Simulation summary

crystal; space group; case; functional; remark; isotropic hyperfine coupling constant a_iso for ¹¹⁵In [MHz]; axial hyperfine parameter b for indium-115 (with A∥ = a + 2b) [MHz]
InGaZnO4; P2/m; Al on Zn's site next to interstitial O, Ga and Zn ordered in rows, charge 0, spin 1/2, about C1 symmetry, nucleus: In with 6 O at 2.16 to 2.23 Å, 3.44 Å from the atom with the most spin; HSE; "this charge is never the stable one; the isotropic part lacks core polarization"; 2.75; 0.36
bixbyite In2O3; Ia-3; interstitial N, charge 0, spin 1/2, about C1 symmetry, nucleus: In with 5 O at 2.11 to 2.21 Å and 1 N at 2.40 Å, 2.4 Å from the atom with the most spin; HSE; the isotropic part lacks core polarization; 198; 19.8